Pr3AlN (Pm-3m) was studied in r2SCAN+rVV10 (remark: 4f levels left out), where its computed energy band gap equals 0.0 eV. HfGa5MnY17O36 (Cm) was studied in r²SCAN (remark: the magnetic order is undecided), where its maximum local moment m_max equals 3.77 μ_B, its magnetic polarization J equals 0.07 T and its energy of the lowest non-ferromagnetic order relative to the ferromagnetic state equals 0.0 meV per magnetic atom. Within a learned potential, on slabs that it relaxed and DFT didn't, Sm2Ni2I (P63/mmc) is found to have an area-weighted surface energy of the Wulff shape (MLIP-relaxed slabs, no DFT relaxation) of 0.76 J m-2, an area fraction of the dominant facet family in the Wulff shape (MLIP-relaxed slabs, no DFT relaxation) of 35 %, a Wulff shape flatness (MLIP-relaxed slabs, no DFT relaxation) of 1.93, an equilibrium crystal shape (ECS) elongation from MLFF-relaxed slabs without DFT relaxation of 1 and a Wulff shape sphericity (MLIP-relaxed slabs, no DFT relaxation) of 0.89. Within r²SCAN, the (112) facet of Zn3Pd4Si (P4/mmm) (slab: large) is found to have an E_ad of C using r²SCAN of 3.33 eV, a r²SCAN adsorption energy of CH3 of 0.65 eV and a ΔE(C*) − ΔE(CH3*) computed with r2SCAN of 2.68 eV. PdCo2CuTe6 (P-31m) was studied in r²SCAN, where its magnetic moment per atom equals 0.0 μ_B/atom. Within r²SCAN, ZnGaPS (Pmn21) is found to have a modulus of rigidity (G) of 45 GPa. Within r2SCAN+rVV10, against HSE06's band edges, a B-for-C substitution (BC) in GeSi7C8 (P3m1) is found to have an acceptor ionization energy of 0.83 eV, a depth of the deepest CTL from the closest band edge of 0.83 eV, a peak position of the acceptor luminescence band of 2.12 eV and a classical capture barrier of 4.97 eV. Within r²SCAN, AlCuNi3Si3 (R3) is found to have a D_calc of 6.25 g/cm³, an E_compound − E_competing phases of 151 meV atom⁻¹, an energy of cohesion of 4.73 eV/atom and a DOS at the Fermi level of 0.25 per eV per atom. Al3Pm8N6 (P2_1/m) was studied in r²SCAN, where its modulus of rigidity (G) equals 73 GPa and its Young's modulus (Y) equals 180 GPa. Within r2SCAN+rVV10, InCd2AsTe2 (Pmn2_1) is found to have a magnetic moment per atom of 0.0 μ_B/atom. Within HSE, GeSi19C20 (P3m1) is found to have a computed band gap including spin-orbit coupling of 3.10 eV. The (10-12) facet of IrAl5Bi6Te6O36 (P321) was studied in r²SCAN, where its E_surf equals 1.0 J m-2. K3NbTeS3 (Pnma) was studied in r2SCAN+rVV10, where its magnetic moment per atom equals 0.0 μ_B/atom. Ni3Ga2Ge (P63/mmc) was studied in r²SCAN, where its modulus of rigidity (G) equals 76 GPa and its Young's modulus (Y) equals 196 GPa. Within r²SCAN, the (221) facet of GaRu2Sc (P4/mmm) is found to have an E_surf of 2.1 J m-2. Ge2MoN4 (Imma) was studied in r²SCAN, where its D_calc equals 6.69 g/cm³, its E_compound − E_competing phases equals 288 meV atom⁻¹, its energy of cohesion equals 4.71 eV/atom and its DOS at the Fermi level equals 0.32 per eV per atom. Within r2SCAN+rVV10, BiNi10Ta2Se3 (Amm2) is found to have a D_calc of 9.59 g/cm³, an E_compound − E_competing phases of 24 meV atom⁻¹, an energy of cohesion of 5.08 eV/atom and a DOS at the Fermi level of 0.34 per eV per atom. ScPt5Ga2 (Pbam) was studied in r²SCAN, where its enthalpy of formation equals -0.8 eV/atom. Li11N4H (P63mc) was studied in r²SCAN, where its enthalpy of formation equals -0.5 eV/atom. Ta2WB2 (Pmmn) was studied in r²SCAN, where its enthalpy of formation equals -0.7 eV/atom. Within r²SCAN, the (100) facet of Cu3Sr4Sb4S12 (P1) is found to have an E_ad (intact H2O, r2SCAN) of -0.79 eV. The (100) facet of InAgGeSe2S2 (C2) was studied in r²SCAN, where its E_surf equals 0.4 J m-2. Within r²SCAN, the (0001) facet of TlLu2B3 (P-3m1) (remark: on the Lu side of (0001), next to Lu) is found to have an E_FS(H2 dissociation, adjacent fragments, r²SCAN) of -2.14 eV. The (001) surface of Ba5Zn3O (P4/nmm) was studied in r²SCAN, where its E_ad (intact NH3, r2SCAN) equals -0.52 eV.